Within r2SCAN, YScIrCu (space group #216) is found to have a D(EF) with spin-orbit interaction of 0.54 per eV per atom and a cohesive energy with SOC of 5.22 eV per atom. RhPd2Pt8 (space group #12) was studied in r2SCAN, where its D(EF) with spin-orbit interaction equals 1.48 per eV per atom. BaInSn (space group #156) was studied in r2SCAN, where its D(EF) with spin-orbit interaction equals 0.42 per eV per atom. Fe2Co3Pt (space group #2) was studied in r2SCAN, where its D(EF) with spin-orbit interaction equals 0.63 per eV per atom and its cohesive energy with SOC equals 4.79 eV per atom. Within r2SCAN, CrPt5 (space group P-62m) is found to have a D(EF) with spin-orbit interaction of 1.11 per eV per atom and a cohesive energy with SOC of 5.01 eV per atom. NaCePu2S4 (space group P2/m) was studied in r2SCAN, where its D(EF) with spin-orbit interaction equals 0.47 per eV per atom. La2Co3Sn5 (space group #72) was studied in r2SCAN, where its D(EF) with spin-orbit interaction equals 0.54 per eV per atom. Within r2SCAN, TaPd2Pt (space group #119) is found to have a D(EF) with spin-orbit interaction of 0.32 per eV per atom. Fe7Pt6 (space group R-3m) was studied in r2SCAN, where its D(EF) with spin-orbit interaction equals 0.56 per eV per atom and its cohesive energy with SOC equals 5.03 eV per atom. TiIrGe (space group #62) was studied in r2SCAN, where its D(EF) with spin-orbit interaction equals 0.77 per eV per atom. Within r2SCAN, WPt12Cu3 (space group #123) is found to have a D(EF) with spin-orbit interaction of 0.76 per eV per atom and a cohesive energy with SOC of 5.23 eV per atom. Within r2SCAN, Fe4GaSb12 (space group #204) is found to have a D(EF) with spin-orbit interaction of 0.25 per eV per atom.